Simulation summary

LiCuGa2Se2S2 (space group C2), under biaxial strain of -1.2% in the (010) plane by DD-RSH-CAM -> calculated band gap 3.1 eV
In2Ga3P3Se3 (space group Pmm2), on the lattice of In2Ga3P3S3 by r2SCAN -> calculated band gap 1.1 eV